With HSE06 with spin-orbit coupling, we obtain for ordered Mg0.5Zn0.5S (space group I-42d, tetragonal) a valley splitting of the valence edge in HSE06 of 0.000 meV and an excess of the least direct gap over the band gap with spin-orbit coupling in HSE06 of 0.00 eV.